the exchange reaction SiH2I2(g) + AlH3(g) → SiH3I(g) + AlH2I(g) was studied in PBE0-D3(BJ)//ωB97X-D3(BJ) (remark: not checked against measurements), where its ΔrH(298 K) equals -73.6 kJ mol⁻¹.

Within ωB97M-V//r2SCAN+rVV10, the etch step (*O)2Si(OH)2 + HF(g) + HF(g) → (*O)SiF(OH)2 + *OH + HF(g) (HF breaking the Si-O back bond, with a second HF as the proton's relay) on α-quartz SiO2(0001) with 9.7 geminal silanols per nm² (1.44 nm² cell) (remark: not checked against measurements) is found to have a ΔEco-ads of the two molecules prior to reaction (negative means binding) of -0.92 eV, an energy change of reaction, separated reactants to products after desorption of 0.44 eV, a ΔE (separated reactants → separated products, best site) of -0.21 eV and an energy of the adsorbed product state with respect to the separated reactants of 0.01 eV.